First-principles data

| formula | case | functional | remark | result |
|---|---|---|---|---|
| complex of one oxygen vacancy and 2 hydrogen atoms near the m-HfO2(001)/a-SiO2 interface | 0.2 Å from interface 1, on the monoclinic HfO2 side | HISS | one site in one model; the defect moves or rebonds away from this site; a nearby site is lower; a lower state of another sort isn't counted; includes a wider rearrangement of the stack; not checked against measurements | binding energy (positive if bound) relative to 2 free H atoms (charge +2 before and after) 3.43 eV |
| O vacancy with added 2 H near the interface of SiO2 on Si(001) (model 3) | z = 0.4 Å into amorphous SiO2, with z = 0 at interface 1 | HSE06 hybrid DFT | one site in one model; not checked against measurements | binding energy (positive if bound) relative to 2 free H atoms (charge +2 before and after) 6.16 eV; binding energy (positive if bound) relative to 2 free H atoms (charge 0 before and after) 4.95 eV; binding energy (positive if bound) relative to 2 free H atoms (Fermi level at the VBM of Si) 4.95 eV; binding energy (positive if bound) relative to 2 free H atoms (Fermi level at mid-gap of Si) 4.95 eV; binding energy (positive if bound) relative to 2 free H atoms (Fermi level at the CBM of Si) 4.95 eV |